First-principles data

amorphous InGaZnO_x (In/Ga/Zn molar ratio 2/1/3), O atom (neighbours Ga at 1.84 Å (which has 4 O), In at 2.13 Å (5 O), In at 2.15 Å (5 O); 2.36 Å from the defect) at an O vacancy (charge 0; the missing O was bonded to 1 In, 1 Ga and 2 Zn; nearest metals Zn at 1.6 Å, Zn at 1.6 Å, In at 2.0 Å, Ga at 2.3 Å and Zn at 3.3 Å) by HSE06 ΔSCF on r2SCAN geometries (remark: not checked against measurements; a learned potential made the glass) => O 1s BE shift vs. mean O BE of the defect-free film 0.15 eV
amorphous indium-zinc oxide (1:3 In:Zn), O atom (of those within 4 Å) whose 1s level changes most at an O vacancy holding one H (charge -1; with two electrons trapped on metals) by r2SCAN ΔSCF (remark: not checked against measurements; a learned potential made the glass; without the cell's charged background, about 0.2 eV higher per unit of positive charge; most sites may ionize in a larger cell; some sites aren't minima in HSE06; some sites include a lasting rearrangement of the glass; most sites are probably less stable than at charge +1) => O 1s XPS binding-energy shift from the element's average in the defect-free film (mean over the 3 sites 3-fold coordinated by Zn) -0.73 eV, O 1s XPS binding-energy shift from the element's average in the defect-free film (mean over the 5 sites 4-fold coordinated by Zn) -0.22 eV
amorphous In-Ga-Zn oxide (In:Ga:Zn = 1:1:2), O atom (neighbours Ga at 1.81 Å (which has 4 O), Ga at 2.01 Å (4 O), In at 2.11 Å (4 O); 2.4 Å from the defect) at interstitial H (charge -1; as H on metal; nearest metals Ga at 1.6 Å, In at 2.2 Å, Zn at 2.6 Å, Zn at 2.7 Å and Ga at 3.6 Å) by HSE06 ΔSCF on r2SCAN geometries (remark: not checked against measurements; a learned potential made the glass; usually not the lowest form at this charge; includes a lasting rearrangement of the glass; without the cell's charged background, about 0.2 eV higher per unit of positive charge) => O 1s BE shift vs. mean O BE of the defect-free film 0.01 eV
amorphous gallium-zinc oxide (1:2 Ga:Zn), O atom (neighbours Zn at 1.95 Å (which has 3 O), Zn at 1.96 Å (4 O), Zn at 1.98 Å (5 O), Zn at 1.99 Å (4 O); 2.65 Å from the defect) at an O vacancy (charge 0; the missing O was bonded to 1 Ga and 3 Zn; nearest metals Zn at 1.4 Å, Ga at 1.7 Å, Zn at 1.9 Å, Zn at 2.4 Å and Zn at 3.4 Å) by r2SCAN ΔSCF (remark: not checked against measurements; a learned potential made the glass) => O 1s BE shift vs. mean O BE of the defect-free film -0.54 eV
amorphous InGaZnO_x (In/Ga/Zn molar ratio 4/1/1), O atom (neighbours In at 2.13 Å (which has 5 O), In at 2.16 Å (5 O), In at 2.29 Å (6 O), In at 2.49 Å (6 O); 3.67 Å from the defect) at an O vacancy holding one H (charge +1; as H on metal; the missing O was bonded to 3 In; nearest metals In at 2.1 Å, In at 2.2 Å, In at 2.9 Å, In at 3.7 Å and In at 3.7 Å) by HSE06 ΔSCF on r2SCAN geometries (remark: not checked against measurements; a learned potential made the glass; without the cell's charged background, about 0.2 eV higher per unit of positive charge) => O 1s BE shift vs. mean O BE of the defect-free film 0.08 eV
SiO2(101) (α-cristobalite, single SiOH: 4.9 nm⁻²), O atom (in CHCuO2; bonded to C and Cu; one of 2 alike) of the adsorbed product of the step O-Cu(hfac)* + HCOOH → O-Cu(O2CH)* + Hhfac (earlier: Cu(hfac)2 binds at O-H and loses hfac as Hhfac), coverage = 0.61/nm2 by HSE06 ΔSCF on r2SCAN+rVV10 geometries (remark: not checked against measurements; the product may have lower forms) => O 1s core-electron binding energy shift (ΔCEBE) relative to O bound to C in an isolated HCOOH molecule -1.01 eV
amorphous layers of HfO2 and SiO2 between TiN(001) contacts with 1.7 × 10¹⁴ cm⁻² of additional oxygen, added O atom (bonded to 5 Ti at 2.08 to 2.24 Å; in the electrode's outer plane against the amorphous HfO2) at O on N's site (in the electrode's outer plane against the amorphous HfO2) in a stack by LAK ΔSCF on r2SCAN geometries (remark: atoms' shifts narrowly missed their lab check; one small model of the interface; the stack has a lower, rebuilt form; the shift's zero is unsure by a few tenths of an eV) => O 1s core-level shift relative to the mean binding energy 3 to 5.5 Å from the metal in defect-free amorphous HfO2 -0.63 eV
amorphous indium-zinc oxide (2:1 In:Zn), O atom (of a hydroxyl; neighbours Zn at 2.10 Å (which has 4 O), In at 2.15 Å (5 O), In at 2.23 Å (5 O); H at 1.016 and 2.27 Å; 1.02 Å from the defect) at two interstitial H from a split H2 (charge 0; as one H on metal and a hydroxyl; the metals nearest to either H are Zn at 1.8 Å, In at 2.0 Å, Zn at 2.5 Å, In at 2.6 Å and In at 2.6 Å) by LAK ΔSCF on r2SCAN geometries (remark: a learned potential made the glass) => O 1s BE shift vs. mean O BE of the defect-free film 2.09 eV
amorphous Al2O3 on an amorphous SiO2 substrate, O atom (bonded to 3 Al at 1.77 to 1.88 Å; 2.3 Å from the defect's centre; 3.7 Å into the amorphous Al2O3 from the interface) at interstitial H (charge -1; 2.2 Å into the amorphous Al2O3 from the interface) in a stack by PBEsol ΔSCF on HSE06 geometries (remark: atoms' shifts narrowly missed their lab check; one small model of the interface; includes a wider rearrangement of the stack) => O 1s core-level shift with respect to the mean binding energy in the interior of a-Al2O3 without the defect -0.27 eV, final-state relaxation component of the oxygen 1s photoemission shift from the average line inside the amorphous Al2O3 before the defect is introduced -0.03 eV
amorphous SiO2 on amorphous InGaZnO4 (model 2), O atom (bonded to 1 Ga at 1.93 Å, 1 Zn at 2.07 Å and 2 In at 2.14 to 2.31 Å; 3.2 Å from the defect's centre; 3.2 Å into the amorphous InGaZnO4 from the interface) at an O vacancy with added Cl (charge +1; 6.4 Å into the amorphous InGaZnO4 from the interface) in a stack by HSE06 ΔSCF (remark: atoms' shifts narrowly missed their lab check; one small model of the interface; includes a wider rearrangement of the stack) => O 1s core-level shift with respect to the mean binding energy in the interior of a-InGaZnO4 without the defect 1.06 eV
amorphous Ga2O3, O atom (neighbours Ga at 1.78 Å (which has 4 O), Ga at 1.86 Å (4 O), Ga at 2.10 Å (5 O); 2.37 Å from the defect) at an O vacancy holding one H (charge +1; as H on metal; the missing O was bonded to 3 Ga; nearest metals Ga at 1.9 Å, Ga at 2.2 Å, Ga at 2.2 Å, Ga at 3.2 Å and Ga at 3.4 Å) by HSE06 ΔSCF on r2SCAN geometries (remark: not checked against measurements; a learned potential made the glass; without the cell's charged background, about 0.2 eV higher per unit of positive charge) => O 1s BE shift vs. mean O BE of the defect-free film 0.26 eV
amorphous gallium-zinc oxide (1:1 Ga:Zn), O atom (neighbours Ga at 1.85 Å (which has 4 O), Ga at 1.85 Å (4 O), Zn at 2.21 Å (4 O), Zn at 2.36 Å (5 O)), defect-free, melt-quenched sample 4 by r2SCAN ΔSCF (remark: not checked against measurements; a learned potential made the glass) => O 1s BE shift vs. mean O BE of the defect-free film 0.09 eV
amorphous Al2O3 on an amorphous In3GaZn2O8 substrate, O atom (bonded to 2 Al at 1.76 to 1.84 Å and 1 Ga at 1.80 Å; 2.8 Å from the defect's centre; 0.2 Å into the amorphous Al2O3 from the interface) at an O vacancy with added F (charge +1; 1.2 Å into the amorphous In3GaZn2O8 from the interface) in a stack by HSE06 ΔSCF (remark: atoms' shifts narrowly missed their lab check; one small model of the interface) => O 1s core-level shift relative to the same atom in the defect-free structure 0.65 eV